Calculated properties

With r2SCAN, we obtain for YMg2Ga3 (P-3m1) a position of the reflectivity dip of 520 nm and a reflectivity at the dip of 64 %.
Calculations on NaBiMnCl$_{6}$ (P-31c, no. 163) with r²SCAN+U+rVV10 yield a bulk modulus of 26 GPa.